Calculated properties

formula, system, method, remark, result
the reaction Mo(C6H6)(CO)3* → Mo(cyclo[CCHCHCHCHCH])(CO)3* + H* on Mo(110) precovered with 1.7 C6H6 per nm², 1.75 nm² cell, r2SCAN+rVV10//rev-vdW-DF2, "the same calculation in rev-vdW-DF2 missed its lab check on clean surfaces' barriers; the barrier may be too high, as the path starts above the reactants' lowest state", activation barrier from the adsorbed reactant 2.30 eV; energy of the transition state relative to the gas-phase reactant -3.67 eV
I-elimination step cyclo[C(CH₂CH₃)(SiI)CHCHCHCH]* → cyclo[C(CH₂CH₃)(Si)CHCHCHCH]* + I* on a CoSi₂(110) slab with Co/Si termination, -, r2SCAN+rVV10//rev-vdW-DF2, the same calculation in rev-vdW-DF2 missed its lab check, activation barrier from the adsorbed reactant 0.48 eV
the reaction cyclo[C(CHCH2)CHCHCHCH]* → cyclo[C(CHCH2)CCHCHCH]* + H* on Al-terminated NiAl(100), -, r2SCAN+rVV10//rev-vdW-DF2, the same calculation in rev-vdW-DF2 missed its lab check, activation barrier from the adsorbed reactant 2.21 eV
reaction EtCpH* → (EtCp)* + H* on Al/Ru-terminated RuAl(110), EtCpH: 1-ethylcyclopentadiene, optB88-vdW//rev-vdW-DF2, the same calculation in rev-vdW-DF2 missed its lab check, activation barrier from the adsorbed reactant 0.58 eV; energy of the transition state relative to the gas-phase reactant -1.47 eV
elementary step SiHI₃* + * → SiHI₂* + I* on Mo₅Si₃(110) with Si termination, -, r2SCAN+rVV10//rev-vdW-DF2, the same calculation in rev-vdW-DF2 missed its lab check; it probably has a faster way to split; DFT didn't follow the whole path, activation barrier from the adsorbed reactant 0.23 eV; energy of the transition state relative to the gas-phase reactant -0.66 eV
*CH₃CHCHC → *CH₂CHCHC + *H over Pt(111), -, optB88-vdW//rev-vdW-DF2, "the same calculation in rev-vdW-DF2 missed its lab check; the barrier may be too low, as DFT didn't follow the whole path", activation barrier from the adsorbed reactant 0.74 eV
reaction Ni(iPr-amd)* → Ni* + iPr-amd* on Al-terminated Ni2Al3(10-11), "iPr-amd: N,N'-diisopropylacetamidinate", RPBE//rev-vdW-DF2, -, activation barrier from the adsorbed reactant 0.90 eV
reaction Rh(CH2CHCHCH2)(Cp)* → Rh(CH2CHCHCH2)* + (Cp)* on Rh(211) precovered with 7.3 CO per nm², 1.78 nm² cell, r2SCAN+rVV10//rev-vdW-DF2, the same calculation in rev-vdW-DF2 missed its lab check on clean surfaces' barriers; DFT didn't follow the whole path; the slab's lower magnetic state isn't used, activation barrier from the adsorbed reactant 1.87 eV; energy of the transition state relative to the gas-phase reactant -1.75 eV
reaction SiH₃Cl* → SiH₃* + Cl* on Si-terminated IrSi(011) (axes b < a < c) precovered with 19.1 Ir per nm², 1.57 nm² cell, rev-vdW-DF2, "this method missed its lab check on clean surfaces' barriers; it may split as it lands; the path may rise further; only an estimate, as no saddle converged; a reactant or product has no intact minimum; further bonds break past the saddle", activation barrier from the adsorbed reactant 0.19 eV
reaction Cu(hfac)(cod)* → Cu(hfac)* + cod* on Al/Cu-terminated θ-CuAl2(101), "cod: 1,5-cyclooctadiene, hfac: hexafluoroacetylacetonate", optB88-vdW//rev-vdW-DF2, the same calculation in rev-vdW-DF2 missed its lab check; it probably has a faster way to split, activation barrier from the adsorbed reactant 0.38 eV; energy of the transition state relative to the gas-phase reactant -2.30 eV
reaction Ni(EtCp)2* → Ni(EtCp)* + (EtCp)* on Ni/Si-terminated NiSi(111) precovered with 5.2 Cl per nm², 1.54 nm² cell, rev-vdW-DF2, "this method missed its lab check on clean surfaces' barriers; the layer rearranges into a higher form than its reference, and a lower one may exist; the search may have missed a lower arrangement of the layer; a lower path may have been missed; DFT didn't follow the whole path; the saddle is mainly another motion than the bond's breaking", activation barrier from the adsorbed reactant 1.18 eV
reaction IrO(chd)* → Ir(chd)* + O* on Ir(100), "chd: 1,3-cyclohexadiene", rev-vdW-DF2, this method missed its lab check, activation barrier from the adsorbed reactant 0.60 eV
RuCl₄(a) → RuCl₃(a) + Cl(a) on the Ru(0001) surface with a preadsorbed chlorine density of 5.9 atoms/nm², 1.02 nm² cell, r2SCAN+rVV10//rev-vdW-DF2, "the same calculation in rev-vdW-DF2 missed its lab check on clean surfaces' barriers; an adsorbed state may be short-lived; the barrier may be too high, as the path starts above the reactants' lowest state; only an estimate, as no saddle converged; may be bound too weakly, as this method favours another spin", activation barrier from the adsorbed reactant 0.55 eV
reaction cyclo[C(CH₂)CCCHCH]* → cyclo[C(CH)CCCHCH]* + H* on Al-terminated D023-ZrAl₃(110), -, optB88-vdW//rev-vdW-DF2, the same calculation in rev-vdW-DF2 missed its lab check, activation barrier from the adsorbed reactant 1.44 eV
"CH₃CCH* → CH₃CC* + H* step on a η2-CuAl(001) slab with Al/Cu termination, Miller indices referred to axes b < c < a", -, RPBE//rev-vdW-DF2, -, activation barrier from the adsorbed reactant 1.84 eV; energy of the transition state relative to the gas-phase reactant 0.49 eV
the reaction SiCl2N(CH3)2* → SiClN(CH3)2* + Cl* on Si/Ti-terminated Ti5Si3(0001), -, RPBE//rev-vdW-DF2, "the program warned about an electronic state; the barrier may be too low, as DFT didn't follow the whole path", activation barrier from the adsorbed reactant 0.84 eV